Calculated properties

When a Zr₂NiP₂(112̄0) slab (P6₃/mmc, hexagonal) (5.6 Å thick film) is calculated with PBEsol, the E_surf is 2.23 J/m².
When MgLaPd₂Zn (I4̄m2, tetragonal) is calculated with r2SCAN, the a-axis length is 4.073 Å and the length of lattice vector c is 12.21 Å.
We ran MACE-MPA-0+D3(BJ) (machine-learned potential) on Al₂Si₂O₇ (C2/m, monoclinic) and found that its average volume per atom is 9.9 A^3/atom.
When Ni(Cr) in Zr₂CrZn (P4/mmm, tetragonal) (1/8 substitution) is calculated with r2SCAN, the DOS near EF (about ±0.4 eV) is 0.786 states/eV per atom, the spin polarisation of the electronic states near the Fermi level is -28.92 % and the maximum spin magnetic moment on a single atom is 2.924 μB.
We ran PBEsol on a neutral P-on-Ga antisite (site 3 of 3) in In3Ga3P2As4 (P3m1) (48-atom cell, from the pure elements) (remark: doubtful) and found that its E_f is 1.76 eV.
We ran PET-OMat-S (machine-learned potential) on Yᵢ (q = 0) in YIr₄Ge₆ (I4̄2m, tetragonal) (33-site supercell, all Δμ = 0 relative to the elemental phases) and found that its E_f is 0.40 eV.
We ran r2SCAN on S(C) in Fe₂CoGaC (P2/m, monoclinic) (1/6 substitution) and found that its substitution energy is 0.43 eV.
When a Sr₃IrN₃(0001) slab (P6₃/m, hexagonal) (13.1 Å thick film) is calculated with r2SCAN, the DOS near EF (about ±0.2 eV) is 0.811 states/eV per atom.
When Ru(Ge) in thortveitite-type Sc₂Ge₂O₇ (1/6 substitution) is calculated with LDA, the theoretical HOMO-LUMO gap is 0.666 eV.
When a (001) slab of CaO₂ (roughly 14 angstroms thick) is calculated with HSE06, the electron affinity is 0.96 eV.
We ran PBEsol on S(N) (next to 3 Hf and 3 Zr) in Hf₂Zr₂VN₅ (R3̄m, rhombohedral) (1/20 substitution) (remark: doubtful) and found that its spin polarisation of the electronic states near the Fermi level is 7.50 %.
When Cr3Si-type Nb₃Si is calculated with SG4, the DOS near EF (about ±0.4 eV) is 1.066 states/eV per atom.
We ran HSE03 on LuSc₃Nb₄Si₄ (I4mm, tetragonal) and found that its DOS near EF (about ±0.4 eV) is 0.662 states/eV per atom.
When Si substituting for C in V2AlC MAX phase (P63/mmc) (1 in 8) is calculated with r2SCAN, the substitution energy is 4.40 eV.
We ran OFR2 on Hf(Pt) (site 1 of 2) in D024 TiPt₃ (1/24 substitution) and found that its DOS near EF (about ±0.4 eV) is 0.575 states/eV per atom.
We ran HSE06 on Se(Pd) (q = 0) (site 2 of 2) in PtPd₃Se₈ (C2/m, monoclinic) (36-site supercell, all Δμ = 0 relative to the elemental phases) (remark: doubtful: it includes the strain energy of another functional's geometry) and found that its E_f is 1.75 eV.
We ran AM05 on an Y₃ScAl₄(1 1 0) slab (P4/mmm, tetragonal) (12.4 Å thick film) and found that its workfunction is 3.03 eV.
When a K₃F₂Br(1 0 0) slab (Immm, orthorhombic) (12.8 Å thick film) is calculated with HSE06, the electron affinity is 1.03 eV.
We ran r2SCAN on ZrTaC₂ (P3m1, trigonal) and found that its a-axis length is 3.234 Å and its length of lattice vector c is 15.90 Å.
We ran PET-MAD-S 1.6 (machine-learned potential) on AuCu₅ (P6̄2m, hexagonal) and found that its average volume per atom is 12.6 A^3/atom.
When Y₂Ir₃Zn (R3̄m, rhombohedral) is calculated with LDA, the DOS near EF (about ±0.4 eV) is 0.727 states/eV per atom.
When HfZr7V6Fe6W4 (R3m) is calculated with r2SCAN, the enthalpy of formation is -0.06 eV/atom.
When AuAsO₄ (I4̄, tetragonal) is calculated with HSE06, the second-order elastic constant C44 is 28.67 GPa, the polycrystalline Poisson's ratio ν (Hill average) is 0.222, the aggregate compressional wave velocity VP is 3.921 km/s, the polycrystalline transverse sound velocity is 2.344 km/s and the θD from elastic constants is 321.3 K.
We ran optB88-vdW on V₆AlSn (Pm3̄, cubic) and found that its DOS near EF (about ±0.4 eV) is 1.372 states/eV per atom, its spin polarisation of the electronic states near the Fermi level is -8.80 % and its maximum spin magnetic moment on a single atom is 0.249 μB.